First-principles data

B3LYP-D4/C-PCM gives the third activated complex of the reaction in which an aqueous HF2⁻ ion breaks the scandium–oxygen bond of the Sc2O3 model compound Sc(OH)2(H2O)-OSc(OH)2(H2O) (3 further explicit waters, etchant at 1 mol/L, a path on which the metal first binds the new group; at this point: 2 H transfers) a Sc-O bond distance (bond to the leaving group) of 2.280 Å and a modulus of the imaginary frequency ωi of 1094 cm⁻¹.
r2SCAN + Landauer transport gives the interstitially B-doped (110) twin boundary in MnP-type NiSi (1.47 solute atoms per nm²) (remark: this method missed its lab check on pure metals' clean boundaries; may not be converged) a ΔRA relative to the clean boundary of 0.050 fΩ m², a RA of 1.22 fΩ m², an average electron reflection coefficient of 42.5 % and an area-normalised Landauer conductance, G/A of 0.3481 ×10¹⁵ S/m².
r2SCAN meta-GGA gives the P42/mnm phase of SnO2 containing 1.1×10²¹ chlorine atoms per cm³ in place of 2.08% of its oxygen atoms (periodic array of neutral dopants, at the undoped r2SCAN lattice, site symmetry mm2) (remark: not checked against measurements; another form is close in energy, and other methods may prefer it) a mean Cl nearest-neighbour bond length of 2.378 Å, a minimum nearest-neighbour distance of Cl of 2.338 Å, a max. Cl NN distance of 2.398 Å, a Cl offset from the regular lattice position of 0.08 Å, an average nearest-neighbor distance of the replaced atom in the undoped crystal of 2.064 Å and an average linear lattice strain if the cell were allowed to relax of 0.740 %.
r2SCAN+rVV10//rev-vdW-DF2 gives the reaction CH2CCHC* → CHCCHC* + H* on Ir(111) (remark: not checked against measurements) a reaction energy relative to isolated adsorbed species, without coadsorbate interactions of 0.11 eV.